Crystal, Space group, Case, Theory, Remark, "Activation energy of Cu's diffusion in the perfect crystal, in dynamics under a potential corrected by DFT [eV]"
Cu3TlSe2, C2/m, "element: Cu, temperature: 600, vacancies: 0", "PET-MAD corrected by r2SCAN, by classical dynamics", the mean slope of a curved Arrhenius plot, 0.49
Cu3KTe2, C2/m, "element: Cu, temperature: 600, vacancies: 0", "PET-MAD corrected by r2SCAN+rVV10, by classical dynamics", -, 0.92